Computed values

At the PBEsol at r2SCAN's lattice level, the oxygen self-interstitial complexed with a tin dopant on a gallium site (O$_{i}$–Sn$_{Ga}$) in InGaZnO$_4$ (P2/m, #10) (row-ordered Ga/Zn, charge state -1, Cs symmetry) (remark: further local modes may be missing) shows a mean O–Zn distance (defect O to 2 Zn neighbours) of 1.873 Å.